{"formula": "scandium oxyiodide (ScOI)", "sg": "R-3m, no. 166", "xc": "r2SCAN+D4", "volume [Å³/atom]": 20.6}
{"formula": "Sb2SI", "sg": "R-3m, no. 166", "xc": "rev-vdW-DF2", "volume [Å³/atom]": 31.1}
{"formula": "Ba(SeH)I", "sg": "P212121", "xc": "r2SCAN+rVV10", "volume [Å³/atom]": 28.9}
{"formula": "RhIr8Pt", "sg": "P4/m, no. 83", "xc": "r2SCAN", "volume [Å³/atom]": 14.2}